With r2SCAN, we obtain for Hf3C2O (space group C2/m) a phonon-limited resistivity at 300 K of 24.4 μΩ cm.
With r2SCAN, we obtain for the NaZrSe2(100) surface (space group I41/amd) a work function of 3.17 eV.
Calculations on TlBiO2 (space group Pbcm) with r2SCAN yield a density of 8.57 g/cm³, an energy above competing phases of 6 meV/atom and a cohesive energy of 3.58 eV/atom.
With HSE06, we obtain for CdSnAsP (space group I212121) a calculated band gap of 0.75 eV.
With r2SCAN, we obtain for CaMgSi (space group Pnma) a formation energy of -0.51 eV per atom.
With r2SCAN, we obtain for LiPd2Ga (space group I4/mmm) a formation energy of -0.70 eV per atom.
Calculations on TiVCrAl (space group F-43m) with r2SCAN yield a density of 4.88 g/cm³, an energy above competing phases of -67 meV/atom and a cohesive energy of 4.45 eV/atom.
With r2SCAN, we obtain for the FeNi2(001) surface (space group I4/mmm) a work function of 4.38 eV.